DFT results

Formula & Space group & System & Functional & Remark & Result \\
\hline
ordered In$_{0.25}$Al$_{0.75}$P$_{0.25}$As$_{0.75}$ & Pm, No. 6 & neutral Al-on-P antisite, 32-atom cell & DFT (PBEsol) & doubtful: the moment doesn't fit the electron count, so bands are partly filled on this k-mesh & total magnetization of the cell 1.879 μB; largest single-site spin moment (m$_{max}$) 0.134 μB \\
Al$_{3}$NO$_{3}$ & R$\bar{3}$m, No. 166 & neutral native O interstitial, 28-atom cell & DFT (PBE) & - & largest displacement of a host atom 0.576 Å \\
CuAg3O2 & R-3m & - & DFT (PBEsol) & - & Γ-point frequency of the computational cell's topmost phonon branch 653.4 cm^-1; E$_{mix}$ (ref. Cu$_{2}$O and Ag$_{2}$O, both Pn$\bar{3}$m) -18.75 meV per atom \\
ZrCoH3 & Cmcm & (100) surface, 3.5 Å film & DFT (PBE) & - & surface energy σ 1.50 J m⁻² \\